Calculated properties

formula & symmetry & case & theory & remark & result \\
\hline
orthorhombic NbRuAs & Pnma & (210) facet & PET-MAD (on structures that it relaxed, not DFT) & - & MLIP activation barrier E_a for N2 dissociation from the gas phase at MLIP-optimized geometries 0.84 eV; dissociation barrier of adsorbed N2 (MLIP, on MLIP-relaxed structures) 1.58 eV \\
hexagonal LiBa2P & P6_3/mmc & (0001) facet & PET-MAD (on structures that it relaxed, not DFT) & - & MLIP activation barrier E_a for N2 dissociation from the gas phase at MLIP-optimized geometries 1.16 eV; dissociation barrier of adsorbed N2 (MLIP, on MLIP-relaxed structures) 2.20 eV \\
rhombohedral Li3Ca3Cu2P2 & R3m & (0001) facet & PET-MAD (on structures that it relaxed, not DFT) & - & MLIP activation barrier E_a for N2 dissociation from the gas phase at MLIP-optimized geometries 1.17 eV; dissociation barrier of adsorbed N2 (MLIP, on MLIP-relaxed structures) 1.66 eV \\
hexagonal La3PdAg2In3 & P-62m & (11-21) facet & PET-MAD, on structures that it relaxed and DFT didn't & on the LaAg side of (11−21), with the saddle 0.36 eV below the gas & MLIP activation barrier E_a for N2 dissociation from the gas phase at MLIP-optimized geometries 0.00 eV \\
DyMgNi4 & F-43m & (111) surface & PET-MAD (on structures that it relaxed, not DFT) & - & MLIP activation barrier E_a for N2 dissociation from the gas phase at MLIP-optimized geometries 0.22 eV; dissociation barrier of adsorbed N2 (MLIP, on MLIP-relaxed structures) 1.55 eV \\
orthorhombic ScTcSi & Pnma & (101) facet & PET-MAD, on structures that it relaxed and DFT didn't & on (101), with the saddle 0.96 eV below the gas & MLIP activation barrier E_a for N2 dissociation from the gas phase at MLIP-optimized geometries 0.00 eV \\
tetragonal NdCuSi & I4_1md & (112) facet & PET-MAD, on structures that it relaxed and DFT didn't & on the Cu side of (112), nearest to Si & MLIP activation barrier E_a for N2 dissociation from the gas phase at MLIP-optimized geometries 0.49 eV; dissociation barrier of adsorbed N2 (MLIP, on MLIP-relaxed structures) 1.20 eV; N2 dissociation TS energy from a machine-learning potential on structures it optimized 0.49 eV; dissociative adsorption energy of N2 with fragments on neighboring sites, relaxed and evaluated with a machine-learned potential -1.76 eV \\
monoclinic Nb2TcRhAs2 & P2_1/m & (210) facet & PET-MAD, on structures that it relaxed and DFT didn't & on (210), with the saddle 0.40 eV below the gas & MLIP activation barrier E_a for N2 dissociation from the gas phase at MLIP-optimized geometries 0.00 eV \\